Simulation summary

B<sub>6</sub>N<sub>3</sub>Sb<sub>2</sub>P in P31m | PET-OMAD-S (machine-learned potential) (remark: doubtful: the cell and its end members may not have kept one structure) | energy of mixing from B2NP and B2NSb in the P3m1 structure 34.71 meV/atom